Calculations on the point defect F<sub>O</sub> (next to 2 Ti) in orthorhombic Pb<sub>2</sub>ZrTiO<sub>6</sub> [No. 25] (dopant: F, 16.7%) with GGA-PBEsol yield a net spin magnetization integrated over the cell of 0.937 Bohr magnetons and a maximum local spin moment of 0.757 Bohr magnetons.

Calculations on the point defect Ti<sub>Rh</sub><sup>×</sup> in tetragonal Ti<sub>2</sub>Fe<sub>2</sub>IrRhAl<sub>2</sub> [No. 115] (cell size N<sub>atoms</sub> = 32) with r²SCAN (remark: doubtful) yield a net spin magnetization integrated over the cell of 1.012 Bohr magnetons and a maximum local spin moment of 0.765 Bohr magnetons.

Calculations on the point defect Sb<sub>Fe</sub> (6-fold site) in tetragonal Fe<sub>3</sub>O<sub>4</sub> [No. 141] (site fraction 1/12) with HSE12 yield a net spin magnetization integrated over the cell of 49 Bohr magnetons and a maximum local spin moment of 4.218 Bohr magnetons.

Calculations on the point defect Sr<sub>Y</sub> (site 1 of 2) in hexagonal YGaO<sub>3</sub> [No. 185] (site fraction 1/6) with r²SCAN yield a net spin magnetization integrated over the cell of 1 Bohr magnetons and a maximum local spin moment of 0.249 Bohr magnetons.

With GGA-PBEsol, we obtain for Sc substituting for Sr in Sr2ZnWO6 [I4/m] (1 in 6) a net spin magnetization integrated over the cell of 1 Bohr magnetons and a maximum local spin moment of 0.175 Bohr magnetons.

With GGA-PBEsol, we obtain for Mo substituting for Ta in GdTaO4 [P2/c] (25% Mo) a net spin magnetization integrated over the cell of 29 Bohr magnetons and a maximum local spin moment of 6.883 Bohr magnetons.

With optPBE-vdW, we obtain for the point defect Ni<sub>Cu</sub> in tetragonal CuCr<sub>2</sub>O<sub>4</sub> [No. 141] (site fraction 1/4) (remark: doubtful) a net spin magnetization integrated over the cell of 19 Bohr magnetons and a maximum local spin moment of 2.636 Bohr magnetons.

Calculations on the point defect Mg<sub>W</sub> in 2H-WSe<sub>2</sub> [No. 194] (site fraction 1/8) with rev-vdW-DF2 (remark: doubtful) yield a net spin magnetization integrated over the cell of 0.162 Bohr magnetons and a maximum local spin moment of 0.018 Bohr magnetons.

With r²SCAN+D4, we obtain for P substituting for Se in Cs2CaSe2 [C2/c] (1 in 12) a net spin magnetization integrated over the cell of 1 Bohr magnetons and a maximum local spin moment of 0.599 Bohr magnetons.

With r²SCAN+rVV10, we obtain for the point defect Ta<sub>Si</sub> (site 3 of 4) in trigonal HfSi<sub>2</sub>C<sub>3</sub> [No. 156] (site fraction 1/16) a net spin magnetization integrated over the cell of 1 Bohr magnetons.

With r²SCAN, we obtain for the point defect Sn<sub>V</sub> in trirutile Ta<sub>2</sub>VO<sub>6</sub> (site fraction 1/4) (remark: not the ground state) a net spin magnetization integrated over the cell of 9 Bohr magnetons and a maximum local spin moment of 2.245 Bohr magnetons.

With rSCAN, we obtain for the point defect Sb<sub>S</sub> in orthorhombic Mg<sub>5</sub>SSe<sub>4</sub> [No. 71] (site fraction 1/7) a net spin magnetization integrated over the cell of 1 Bohr magnetons and a maximum local spin moment of 0.257 Bohr magnetons.

With r²SCAN, we obtain for the point defect S<sub>N</sub> (5-fold site) in monoclinic Ca<sub>7</sub>Mg<sub>2</sub>N<sub>6</sub> [No. 12] (site fraction 1/12) a net spin magnetization integrated over the cell of 1 Bohr magnetons and a maximum local spin moment of 0.050 Bohr magnetons.

Calculations on the point defect N<sub>O</sub> (next to 1 Cd and 3 Zn) in orthorhombic CdZn<sub>5</sub>O<sub>6</sub> [No. 21] (site fraction 1/12) with r²SCAN+D4 yield a net spin magnetization integrated over the cell of 1 Bohr magnetons and a maximum local spin moment of 0.542 Bohr magnetons.

Calculations on the point defect V<sub>Ni</sub><sup>×</sup> in tetragonal Co<sub>2</sub>NiCuAl<sub>4</sub> [No. 123] (cell size N<sub>atoms</sub> = 32) with GGA-PBEsol (remark: doubtful) yield a net spin magnetization integrated over the cell of 0.690 Bohr magnetons.

Calculations on As substituting for S (5-fold site) in LaAuS2 [Pbcm] (1 in 16) with r²SCAN yield a net spin magnetization integrated over the cell of 1 Bohr magnetons and a maximum local spin moment of 0.263 Bohr magnetons.

With LAK, we obtain for a neutral Mg-on-Sc antisite (site 1 of 2) in Mg3Sc2SiO8 [Cm] (28-atom cell) a net spin magnetization integrated over the cell of 1 Bohr magnetons and a maximum local spin moment of 0.550 Bohr magnetons.

Calculations on the point defect Hf<sub>Y</sub> (8-fold site) in orthorhombic Y<sub>3</sub>SbO<sub>7</sub> [No. 63] (site fraction 1/12) with r²SCAN (remark: doubtful: two programs disagree under PBEsol) yield a net spin magnetization integrated over the cell of 1 Bohr magnetons.

With LDA, we obtain for the point defect Cr<sub>S</sub> in rhombohedral GaS [No. 166] (dopant: Cr, 12.5%) a net spin magnetization integrated over the cell of 3.933 Bohr magnetons and a maximum local spin moment of 3.147 Bohr magnetons.

Calculations on substitutional vanadium on the Ti site (site 1 of 2) in monoclinic La<sub>2</sub>Ti<sub>2</sub>SiO<sub>9</sub> [No. 12] (site fraction 1/4) with PBEsol+SOC (remark: doubtful) yield a net spin magnetization integrated over the cell of 0.997 Bohr magnetons.

Calculations on the point defect V<sub>O</sub><sup>×</sup> (site 2 of 4) in monoclinic MgCu<sub>2</sub>P<sub>2</sub>O<sub>8</sub> [No. 5] (cell size N<sub>atoms</sub> = 52) with r²SCAN+D3(BJ) yield a net spin magnetization integrated over the cell of 8 Bohr magnetons and a maximum local spin moment of 0.738 Bohr magnetons.

With r²SCAN+D3(BJ), we obtain for the point defect V<sub>Hf</sub><sup>×</sup> in rhombohedral MgHfO<sub>3</sub> [No. 148] (cell size N<sub>atoms</sub> = 40) a net spin magnetization integrated over the cell of 4 Bohr magnetons and a maximum local spin moment of 0.723 Bohr magnetons.

With DD-r²SCANH, we obtain for the point defect V<sub>Cd</sub><sup>×</sup> (next to 4 Se) in orthorhombic Cd<sub>4</sub>Se<sub>3</sub>Te [No. 38] (cell size N<sub>atoms</sub> = 32) (remark: doubtful) a net spin magnetization integrated over the cell of 0.000 Bohr magnetons.

Calculations on a neutral Br vacancy (site 2 of 2) in Na2AgSbBr6 [R3] (30-atom cell) with GGA-PBEsol yield a net spin magnetization integrated over the cell of 1 Bohr magnetons and a maximum local spin moment of 0.381 Bohr magnetons.

Calculations on the point defect V<sub>Co</sub><sup>×</sup> (site 2 of 3) in tetragonal La<sub>2</sub>Co<sub>3</sub>RuGe<sub>4</sub> [No. 115] (cell size N<sub>atoms</sub> = 30) with GGA-PBEsol (remark: doubtful) yield a net spin magnetization integrated over the cell of 0.972 Bohr magnetons.

With r²SCAN, we obtain for the point defect Au<sub>Cd</sub> (next to 1 S and 3 Se) in trigonal Cd<sub>5</sub>HgS<sub>2</sub>Se<sub>4</sub> [No. 143] (site fraction 1/15) a net spin magnetization integrated over the cell of 0.993 Bohr magnetons and a maximum local spin moment of 0.199 Bohr magnetons.

Calculations on the point defect Cu<sub>Cd</sub> (site 2 of 2) in monoclinic Mg<sub>3</sub>Cd<sub>2</sub>HgS<sub>6</sub> [No. 8] (site fraction 1/6) with DD-RSH-CAM yield a net spin magnetization integrated over the cell of 1 Bohr magnetons and a maximum local spin moment of 0.875 Bohr magnetons.

Calculations on the point defect Cd<sub>V</sub> in orthorhombic Ca<sub>3</sub>VN<sub>3</sub> [No. 63] (site fraction 1/4) with TASK yield a net spin magnetization integrated over the cell of 1 Bohr magnetons and a maximum local spin moment of 0.613 Bohr magnetons.

With r²SCAN+D3(BJ)-ATM, we obtain for a neutral Sc vacancy in Sr3Sc2Cu2O5Se2 [I4/mmm] (28-atom cell) (remark: doubtful: the moment doesn't fit the electron count, so bands are partly filled on this k-mesh) a net spin magnetization integrated over the cell of 0.867 Bohr magnetons and a maximum local spin moment of 0.377 Bohr magnetons.

Calculations on the point defect Li<sub>i</sub><sup>×</sup> in tetragonal RbCl<sub>2</sub>F [No. 123] (cell size N<sub>atoms</sub> = 32) with LDA yield a net spin magnetization integrated over the cell of 1 Bohr magnetons and a maximum local spin moment of 0.442 Bohr magnetons.

Calculations on a neutral F vacancy in BaV2F6 [P-31m] (27-atom cell) with r²SCAN+D3(BJ)-ATM (remark: not the ground state) yield a net spin magnetization integrated over the cell of 19 Bohr magnetons and a maximum local spin moment of 2.486 Bohr magnetons.

Calculations on the point defect Ag<sub>Hf</sub> in cotunnite HfO<sub>2</sub> (site fraction 1/8) with r²SCAN yield a net spin magnetization integrated over the cell of 1 Bohr magnetons and a maximum local spin moment of 0.270 Bohr magnetons.